Computed values

Ge2Nb3SiTi3 in P31m, trigonal, neutral vacancy on the titanium sublattice, 27-atom cell / HSE / D(E) averaged from about 0.4 eV below to about 0.4 eV above EF: 0.284 states/eV per atom
As2Zr3 in Pnma, orthorhombic / GGA-PBEsol / D(E) averaged from about 0.4 eV below to about 0.4 eV above EF: 0.543 states/eV per atom
CaCu2MgP2 in P-3m1, trigonal, neutral phosphorus self-interstitial, 24-atom cell / r2SCAN+rVV10 / D(E) averaged from about 0.4 eV below to about 0.4 eV above EF: 0.245 states/eV per atom
VFe6Ga in P4/mmm, Al substituting for Ga, 1 in 4 / GGA-PBEsol (remark: doubtful) / D(E) averaged from about 0.4 eV below to about 0.4 eV above EF: 0.898 states/eV per atom / spin polarization near the Fermi level: -2.04 % / total magnetic moment per cell: 36.79 μB / largest atomic spin magnetic moment: 2.387 μB
Hf4InN in P2/m, monoclinic / r2SCAN+rVV10 (remark: doubtful: the average over energy may be far from the value at the Fermi level itself, and can even change the other way) / D(E) averaged from about 0.4 eV below to about 0.4 eV above EF: 0.543 states/eV per atom
TiAu4 in C2/m, Sb substituting for Au, 1 in 24 / r²SCAN / D(E) averaged from about 0.4 eV below to about 0.4 eV above EF: 0.638 states/eV per atom
IrPt3 in Pm-3m, Rh substituting for Ir, 1 in 8 / vdW-DF3-opt1 / D(E) averaged from about 0.4 eV below to about 0.4 eV above EF: 1.442 states/eV per atom
Mg3HfNi8 in Cm, neutral Ni vacancy (site 1 of 4), 36-atom cell / HSE / D(E) averaged from about 0.4 eV below to about 0.4 eV above EF: 0.525 states/eV per atom
Al2C3HfTi4 in R-3m, rhombohedral / GGA-PBEsol / D(E) averaged from about 0.4 eV below to about 0.4 eV above EF: 0.343 states/eV per atom
AgAlAu2Te4 in I-42m, tetragonal / GGA-PBEsol / D(E) averaged from about 0.4 eV below to about 0.4 eV above EF: 0.513 states/eV per atom
Ti4GaGe7 in C2, neutral Ga-on-Ge antisite (site 5 of 5), 48-atom cell / GAM / D(E) averaged from about 0.4 eV below to about 0.4 eV above EF: 0.292 states/eV per atom
Zr3Pt3Al2Ga in Amm2 / r²SCAN (remark: doubtful: it relaxed to a cell whose proportions differ from the given one's by over 8%) / D(E) averaged from about 0.4 eV below to about 0.4 eV above EF: 0.549 states/eV per atom / mixing energy relative to ZrPtGa and ZrPtAl in the P-62m structure: 1.290 meV/atom